Mn2FeZn [P4/nmm] by r2SCAN meta-GGA => average volume per atom 13.6 Å³ per atom
Cs3Fe2W9O30 [P1] by r2SCAN+U => average volume per atom 15.4 Å³ per atom